galena (PbS), interstitial Ta atom, Δμ<sub>i</sub> = 0 for all elements, relative to the elemental phases by r2SCAN+rVV10 with HSE06 band edges (remark: a lower state may be missing; an unsure finite-size correction; not checked against measurements) => defect formation energy at mid-gap 1.12 eV, most stable charge state with the Fermi level at midgap 5 e
monoclinic Ga<sub>2</sub>O<sub>3</sub>, F atom occupying an O lattice site, 4i Wyckoff site, 3 Ga neighbours, mean distance 1.91 Å, chemical potentials set to the elemental phases by HSE06 (remark: not checked against measurements) => defect formation energy at mid-gap -1.47 eV, most stable charge state with the Fermi level at midgap 1 e, defect formation energy ΔH<sub>D</sub>,q (q = +1, E<sub>F</sub> = E<sub>V</sub>) -3.58 eV
ZrO2 (space group Pca21), N on O's site, on the 4a site with 3 Zr + 1 O neighbours at a mean 2.23 Å, with the pure elements as reservoirs by rev-vdW-DF2 with HSE06 band edges (remark: not checked against measurements) => defect formation energy at mid-gap 4.55 eV, most stable charge state with the Fermi level at midgap -1 e
ZB InP, Pt atom occupying an In lattice site, Δμ<sub>i</sub> = 0 for all elements, relative to the elemental phases by r2SCAN+rVV10 with HSE06 band edges (remark: not checked against measurements) => defect formation energy at mid-gap 1.86 eV, most stable charge state with the Fermi level at midgap 0.00 e
C-type Dy<sub>2</sub>O<sub>3</sub>, Sn atom occupying a Dy lattice site, Wyckoff 8a site with 6 O neighbours, mean distance 2.28 Å, chemical potentials set to the elemental phases by HSE06 (remark: the guest's 4f shell is frozen; not checked against measurements) => defect formation energy at mid-gap 4.89 eV, most stable charge state with the Fermi level at midgap 1 e, defect formation energy ΔH<sub>D</sub>,q (q = +1, E<sub>F</sub> = E<sub>V</sub>) 2.15 eV, defect formation energy ΔH<sub>D</sub>,q (q = -1, E<sub>F</sub> = E<sub>V</sub>) 10.43 eV
2H-WS2 (space group P63/mmc), Mn on W's site, with the pure elements as reservoirs by rev-vdW-DF2 with HSE06 band edges (remark: not checked against measurements) => defect formation energy at mid-gap 1.59 eV, most stable charge state with the Fermi level at midgap 0.00 e
ordered Sc<sub>0.125</sub>Al<sub>0.875</sub>N (space group Cm, monoclinic), In atom occupying a Sc lattice site, ordered alloy, chemical potentials referenced to the elemental phases by rev-vdW-DF2 with HSE06 band edges (remark: not checked against measurements) => defect formation energy at mid-gap 3.65 eV, most stable charge state with the Fermi level at midgap 0.00 e
rutile GeO<sub>2</sub>, interstitial H atom, Δμ<sub>i</sub> = 0 for all elements, relative to the elemental phases by HSE06 (remark: not checked against measurements) => defect formation energy at mid-gap -0.37 eV, most stable charge state with the Fermi level at midgap 1 e, defect formation energy ΔH<sub>D</sub>,q (q = +1, E<sub>F</sub> = E<sub>V</sub>) -2.27 eV
AlSb (space group F-43m), S on Sb's site, with the pure elements as reservoirs by HSE06 (remark: not checked against measurements) => defect formation energy at mid-gap -0.24 eV, most stable charge state with the Fermi level at midgap 1 e, defect formation energy ΔH<sub>D</sub>,q (q = +1, E<sub>F</sub> = E<sub>V</sub>) -1.12 eV, defect formation energy ΔH<sub>D</sub>,q (q = 0, E<sub>F</sub> = E<sub>V</sub>) 0.38 eV
As<sub>2</sub>Se<sub>3</sub> (space group C2/m, monoclinic), interstitial Cl atom, Δμ<sub>i</sub> = 0 for all elements, relative to the elemental phases by r2SCAN+rVV10 with HSE06 band edges (remark: a lower state may be missing; not converged with the cell's size; not checked against measurements) => defect formation energy at mid-gap 0.90 eV, most stable charge state with the Fermi level at midgap 1 e
2H-WSe<sub>2</sub> (space group P6<sub>3</sub>/mmc, hexagonal), Cd atom occupying a W lattice site, Δμ<sub>i</sub> = 0 for all elements, relative to the elemental phases by r2SCAN+rVV10 with HSE06 band edges (remark: not checked against measurements) => defect formation energy at mid-gap 4.21 eV, most stable charge state with the Fermi level at midgap -1 e
wurtzite AlN (space group P63mc), interstitial Ru, with the pure elements as reservoirs by r2SCAN with HSE06 band edges (remark: a lower state may be missing; an unsure finite-size correction; not checked against measurements) => defect formation energy at mid-gap 7.87 eV, most stable charge state with the Fermi level at midgap 2 e
alpha-Bi<sub>2</sub>Te<sub>3</sub>, B atom occupying a Bi lattice site, Δμ<sub>i</sub> = 0 for all elements, relative to the elemental phases by HSE06 (remark: not checked against measurements) => defect formation energy at mid-gap 2.27 eV, most stable charge state with the Fermi level at midgap 0.00 e, defect formation energy ΔH<sub>D</sub>,q (q = 0, E<sub>F</sub> = E<sub>V</sub>) 2.27 eV
2H-MoS2 (space group P63/mmc), Ti on Mo's site, with the pure elements as reservoirs by HSE06 (remark: a hybrid suits this metal reservoir poorly; not checked against measurements) => defect formation energy at mid-gap -0.90 eV, most stable charge state with the Fermi level at midgap -1 e, defect formation energy ΔH<sub>D</sub>,q (q = -1, E<sub>F</sub> = E<sub>V</sub>) -0.17 eV, defect formation energy ΔH<sub>D</sub>,q (q = -2, E<sub>F</sub> = E<sub>V</sub>) 0.66 eV
h-BN, interstitial Al atom, Δμ<sub>i</sub> = 0 for all elements, relative to the elemental phases by r2SCAN+rVV10 with HSE06 band edges (remark: a lower state may be missing; not checked against measurements) => defect formation energy at mid-gap 5.08 eV, most stable charge state with the Fermi level at midgap 1 e
YAG (Al<sub>5</sub>Y<sub>3</sub>O<sub>12</sub>) (space group Ia-3d, cubic), Zn atom occupying an Al lattice site, Wyckoff 24d, CN = 4 (O), d<sub>avg</sub> = 1.77 Å, μ<sub>i</sub> = μ<sub>i</sub>(elemental phase) by HSE06 (remark: not checked against measurements) => defect formation energy at mid-gap 4.55 eV, most stable charge state with the Fermi level at midgap -1 e, defect formation energy ΔH<sub>D</sub>,q (q = +3, E<sub>F</sub> = E<sub>V</sub>) 5.06 eV, defect formation energy ΔH<sub>D</sub>,q (q = +2, E<sub>F</sub> = E<sub>V</sub>) 5.20 eV, defect formation energy ΔH<sub>D</sub>,q (q = -1, E<sub>F</sub> = E<sub>V</sub>) 7.69 eV
2H-MoSe2 (space group P63/mmc), Sb on Se's site, with the pure elements as reservoirs by r2SCAN+rVV10 with HSE06 band edges (remark: not checked against measurements) => defect formation energy at mid-gap 1.70 eV, most stable charge state with the Fermi level at midgap -1 e
GeSi3 (space group P-4m2), Ru on Si's site, an ordered alloy, on the 1c site with 4 Si neighbours at a mean 2.36 Å, with the pure elements as reservoirs by r2SCAN with HSE06 band edges (remark: not checked against measurements) => defect formation energy at mid-gap 0.81 eV, most stable charge state with the Fermi level at midgap 0.00 e
zinc-blende BP (space group F-43m), interstitial Na, with the pure elements as reservoirs by r2SCAN with HSE06 band edges (remark: a lower state may be missing; not checked against measurements) => defect formation energy at mid-gap 5.21 eV, most stable charge state with the Fermi level at midgap 1 e
GeAsSe (space group Pnna, orthorhombic), interstitial P atom, Δμ<sub>i</sub> = 0 for all elements, relative to the elemental phases by HSE06 (remark: a lower state may be missing; not checked against measurements) => defect formation energy at mid-gap 1.94 eV, most stable charge state with the Fermi level at midgap -1 e, defect formation energy ΔH<sub>D</sub>,q (q = +1, E<sub>F</sub> = E<sub>V</sub>) 1.18 eV, defect formation energy ΔH<sub>D</sub>,q (q = 0, E<sub>F</sub> = E<sub>V</sub>) 2.01 eV, defect formation energy ΔH<sub>D</sub>,q (q = -1, E<sub>F</sub> = E<sub>V</sub>) 3.09 eV
m-HfO<sub>2</sub>, N atom occupying an O lattice site, 4e site, 3×Hf + 1×O coordination, d<sub>avg</sub> = 2.19 Å, μ<sub>i</sub> = μ<sub>i</sub>(pure element) by rev-vdW-DF2 with HSE06 band edges (remark: not checked against measurements) => defect formation energy at mid-gap 4.70 eV, most stable charge state with the Fermi level at midgap -1 e
wurtzite ZnO (space group P63mc), Cl on O's site, with the pure elements as reservoirs by rev-vdW-DF2 with HSE06 band edges (remark: not converged with the cell's size; not checked against measurements) => defect formation energy at mid-gap 0.88 eV, most stable charge state with the Fermi level at midgap 1 e
HfZrO4 (space group P-1), Si on Hf's site, an ordered alloy, with the pure elements as reservoirs by HSE06 (remark: a hybrid suits this metal reservoir poorly; not checked against measurements) => defect formation energy at mid-gap 4.69 eV, most stable charge state with the Fermi level at midgap 0.00 e, defect formation energy ΔH<sub>D</sub>,q (q = +4, E<sub>F</sub> = E<sub>V</sub>) 1.08 eV, defect formation energy ΔH<sub>D</sub>,q (q = +2, E<sub>F</sub> = E<sub>V</sub>) 2.26 eV, defect formation energy ΔH<sub>D</sub>,q (q = 0, E<sub>F</sub> = E<sub>V</sub>) 4.69 eV, defect formation energy ΔH<sub>D</sub>,q (q = -1, E<sub>F</sub> = E<sub>V</sub>) 9.46 eV
c-In<sub>2</sub>O<sub>3</sub>, Cl atom occupying an O lattice site, Δμ<sub>i</sub> = 0 for all elements, relative to the elemental phases by HSE06 (remark: not checked against measurements) => defect formation energy at mid-gap 1.26 eV, most stable charge state with the Fermi level at midgap 1 e, defect formation energy ΔH<sub>D</sub>,q (q = +1, E<sub>F</sub> = E<sub>V</sub>) -0.05 eV